DFT results

formula; space group; method; result
Ba8SbSn2; C2/m; DFT-r2SCAN; "electrons per atom (filled shells, Sb 5s) 1.8; band centre from the Fermi level (filled shells, Sb 5s) -8.80 eV; electrons per atom (filled shells, Sb 5p) 4.9; band centre from the Fermi level (filled shells, Sb 5p) -2.08 eV"
RbCo2F6; C2/m; DFT-HSE06; calculated least direct gap 0.56 eV
Fe2La2O3S2; I4/mmm; DFT-r2SCAN; "mean Bader basin volume (La) 19.0 Å³; mean Bader basin volume (Fe) 10.4 Å³; mean Bader basin volume (O) 12.6 Å³; mean Bader basin volume (S) 24.7 Å³"
AlBa2Zn3; Cm; DFT-r2SCAN; "interband ε2 (3 eV) 11; interband ε2 (5 eV) 3.9"